Calculated properties

formula  case  theory  remark  one third of the trace of the 75As hyperfine tensor A, atom with the most spin, charge state +1 [MHz]
As substituting for Al near the interface of Al2O3 with the cation-terminated In0.5Ga0.5As(001) surface  5.8 Å into the amorphous Al2O3 from interface 1, the upper cation-terminated (001) face of In0.5Ga0.5As against Al2O3, at a site bonded to 5 O  hybrid DFT (HSE06)  one site in one model; this method missed its lab check  5183.8